Compound & System & Method & Remark & Result \\
\hline
Cl diffusion along the coincidence-site-lattice interface between Rh(111) and O-terminated α-quartz SiO2(0001) & lattices matched 13:4 by surface cells, in-plane rotation 13.9°, SiO2 lattice strained to fit by -1.5% and -1.5% & RPBE & the same calculation in r2SCAN missed its lab check; an idealized interface & energy of substitutional Cl relative to the lowest-energy Cl configuration there 0.49 eV \\
intergranular diffusion of Cl in fcc Rh along the (321)[-111] symmetric tilt CSL boundary (Σ7) & - & RPBE & the same calculation in r2SCAN missed its lab check & energy of substitutional Cl relative to the lowest-energy Cl configuration there 0.00 eV; energy of the Cl_Rh–V_Rh pair relative to the most stable Cl state there 0.10 eV; Cl interstitial(cy) energy relative to the Cl ground-state configuration there 1.27 eV \\